Compound, Case, Functional, Remark, ΔS_rxn at 298 K and 1 bar [J/(mol K)], Change in zero-point energy on reaction [kJ/mol]
gas-phase reaction Si(OCH3)3(CH2CH2CH3) + HOSiH2OSiH2OH → Si(OCH3)2(CH2CH2CH3)(OSiH2OSiH2OH) + CH3OH, second reactant: a molecular model of a pair of neighbouring silanols; surface modeled: silica, ωB97X-D3(BJ), -, -41.5, 3.5
gas-phase ligand-exchange reaction SiH2Cl2 + AlH3 → SiH3Cl + AlH2Cl, -, ωB97X-D3(BJ), -, 9.7, 4.7
the gas-phase reaction Ru(C2H5)Cp(CO)2 + cyclo[OSiH2OSiH2OSiH2OSiH2] → Ru(OSiH2OSiH2OSiH2OSiH2CH2CH3)Cp(CO)2, second reactant: a molecular model of a siloxane ring of four Si; surface modeled: silica, ωB97X-D3(BJ), -, -182.5, 0.4
the gas-phase silylation Cu(acac)2 + SiH4 → Cu(SiH3)(acac) + Hacac, "Hacac: acetylacetone (enol), acac: acetylacetonate", ωB97X-D3(BJ), -, 64.5, 7.2
gas-phase ligand-exchange reaction WOF4 + BH3 → WH(O)F3 + BH2F, -, ωB97X-D3(BJ), -, 29.6, 4.5
gas-phase protolysis Cu(iPr-amd) + HCOOH → Cu(HCOO) + HiPr-amd, "HiPr-amd: N,N'-diisopropylacetamidine, iPr-amd: N,N'-diisopropylacetamidinate", ωB97X-D3(BJ), -, 4.1, 2.3
the gas-phase silylation SiHCl3 + SiHCl3 → Si2Cl6 + H2, -, ωB97X-D3(BJ), -, -52.5, -16.3
the gas-phase oxidative addition Rh(C2H4)(acac) + SiH2Cl2 → Rh(SiH2Cl)(C2H4)(acac)Cl, acac: acetylacetonate, ωB97X-D3(BJ), the bond is only partly broken in the product, -183.7, 7.7
the gas-phase protolysis Ru(EtCp)(dmpd) + HCl → Ru(dmpd)Cl + EtCpH, "EtCpH: 1-ethylcyclopentadiene, dmpd: 2,4-dimethylpentadienyl", ωB97X-D3(BJ), -, 63.0, 6.5
gas-phase silylation Cu(P(CH3)3)Cp + SiH4 → Cu(P(CH3)3)(SiH3) + CpH, -, ωB97X-D3(BJ), -, 28.9, 6.3
gas-phase ligand exchange Ta((CH3)3CN)(N(CH3)2)3 + AlH3 → TaH((CH3)3CN)(N(CH3)2)2 + AlH2(N(CH3)2), -, ωB97X-D3(BJ), -, 43.1, 5.8
gas-phase reaction H2O + SiH(OSiH3)3 → H2 + Si(OH)(OSiH3)3, second reactant: a molecular model of a hydride; surface modeled: silica, ωB97X-D3(BJ), -, -12.5, -15.6